First-principles data

When the elementary step SiFI* + * → SiF* + I* on TaSi<sub>2</sub>(10-12) with Si termination is calculated with harmonic transition-state theory on optB88-vdW//rev-vdW-DF2 (remark: the same calculation in rev-vdW-DF2 missed its lab check on barriers; the surface itself rearranges), the log10 of the reverse rate coefficient in s⁻¹ per surface site at 300 °C, for unit coverages of the reacting species is 5.1.

We ran r2SCAN meta-GGA on an In atom (bonded to 6 O; 3.81 Å from the defect) at an O vacancy holding one H (charge +1; as H on metal; the missing O was bonded to 3 In and 1 Zn; nearest metals In at 2.0 Å, In at 2.3 Å, In at 2.5 Å, Zn at 2.6 Å and Zn at 2.6 Å) in a-In-Zn-O (cation ratio In:Zn = 1:1) (remark: not checked against measurements; a learned potential made the glass; without the cell's charged background, about 0.2 eV higher per unit of positive charge; with the core hole its sign may differ) and found that its initial-state ΔBE(In 1s) vs. the In mean in the defect-free film is -0.64 eV and its initial-state contribution to the In 1s binding energy shift, referenced to the same atom with no defect present is -0.01 eV.

We ran RPBE//rev-vdW-DF2 on CH<sub>2</sub>CHCCH* → CHCHCCH* + H* on the Ni/Si-terminated NiSi(010) surface (lattice parameters b < a < c) (remark: not checked against measurements) and found that its reaction energy E<sub>rxn</sub>, non-interacting separate adsorbates is 0.04 eV.

We ran ωB97X-D3(BJ) on gaseous GeCl3(OPh) (name: trichloro(phenoxy)germane) and found that its distance from the Ge centre to the nearest ligand Cl atom is 2.103 Å, its longest centre–ligand distance r<sub>max</sub>(Ge–Cl) is 2.114 Å, its distance between Ge and O is 1.752 Å, its minimum Cl-Ge-Cl angle is 109 degrees, its ∠(Cl–Ge–Cl)_max is 110 degrees and its narrowest Cl–Ge–O angle is 106 degrees.

When the P interstitial in CuAu-ordered Ga<sub>0.5</sub>Al<sub>0.5</sub>As (P-4m2, no. 115) (ordered alloy) is calculated with DD-RSH-CAM (remark: a lower state may be missing; this method missed its lab check), the transition level (+1/-1) above E<sub>v</sub> is 0.92 eV and the transition level (+1/-1) below E<sub>c</sub> is 1.12 eV.

When S on N's site at the I1 stacking fault on (0001) in AlN (P63mc) (charge +1) is calculated with r2SCAN meta-GGA (remark: not checked against measurements), the dopant segregation energy at the site closest to the fault plane, taken from the side of the polar fault with the lower dopant energy, negative values meaning segregation is favored is 0.016 eV and the dopant segregation energy at the most favorable site near the fault, taken from the side of the polar fault with the lower dopant energy, negative values meaning segregation is favored is -0.029 eV.

We ran DFT (PBEsol) on the band of the umbrella of SiH3 bonded to Ge (one mode per cell) at the reacting site after the step SiH3CH3(g) → SiH3* + CH3* (at the two atoms of one dimer (bare Ge and bare Ge)) on otherwise H-covered Si(001)-2×1 (2.4 nm² cell) (remark: the product may have lower forms) and found that its harmonic normal-mode frequency is 801 1/cm.

We ran r2SCAN meta-GGA on Bi on W's site at the top of the slip by 1/2[1-11] on (110) in tungsten (W) (Im-3m, no. 229) and found that its Bader charge on Bi at the site closest to the fault plane is -0.25 e, its nearest-neighbour distance of Bi at the site closest to the fault plane is 2.811 Å, its net atomic charge of Bi from Bader analysis, far from the fault is -0.25 e, its distance between Bi and its closest neighboring atom, far from the fault is 2.825 Å and its relaxation volume at a bulk-like site far from the fault plane is 6.3 Å3.